{"compound": "N penetration into Cu(110)", "system": "1.8 N atoms/nm², from the lowest-energy site within 2.15 Å below the surface to the lowest-energy site at a depth of 2.15–4.3 Å", "method": "rev-vdW-DF2 + harmonic transition-state theory", "remark": "this method missed its lab check; a host atom moved far off its site; a whole plane shifted sideways, so it may depend on the slab's size", "log10 k (k in s⁻¹) at 200 °C": 1.4, "log10 k (k in s⁻¹) at 300 °C": 3.4, "log10 k (k in s⁻¹) at 400 °C": 4.8}